Simulation summary

Calculations on Li2ErSbS4 (space group No. 10) with r²SCAN yield a NN Li–S separation of 2.70 Å, a NN Er–S separation of 2.71 Å and a NN Sb–S separation of 2.73 Å.
With r2SCAN+rVV10, we obtain for C12H8N4O (space group No. 43) a NN C–H separation of 1.08 Å, a NN C–N separation of 1.31 Å and a NN O–N separation of 1.37 Å.
Calculations on LaCu3Se3 (space group R-3) with r²SCAN yield a NN Cu–Se separation of 2.43 Å and a NN La–Se separation of 3.00 Å.
With r2SCAN+U, we obtain for CdUMoO6 (space group No. 102) a NN Mo–O separation of 1.99 Å, a NN U–O separation of 2.06 Å and a NN Cd–O separation of 2.22 Å.
With r2SCAN+U, we obtain for KCaPuBr6 (space group No. 163) a NN Pu–Br separation of 2.89 Å, a NN Ca–Br separation of 2.90 Å and a NN K–Br separation of 3.31 Å.
With r²SCAN, we obtain for NaTlSiO4 (space group No. 62) a NN Si–O separation of 1.62 Å, a NN Tl–O separation of 2.16 Å and a NN Na–O separation of 2.36 Å.
With r2SCAN+rVV10, we obtain for K3LiPa3Se8 (space group R-3m) a NN Pa–Se separation of 2.84 Å, a NN Li–Se separation of 2.93 Å and a NN K–Se separation of 3.24 Å.
Calculations on Hf3CuZn8 (space group No. 160) with r²SCAN yield a nearest-neighbour spacing d(Zn–Zn) of 2.53 Å, a NN Hf–Zn separation of 2.93 Å and a NN Cu–Zn separation of 2.94 Å.